{"compound": "ZnVAsO6", "space_group": "Cm, monoclinic", "method": "r2SCAN", "electron effective mass m* [m_e]": 2.49}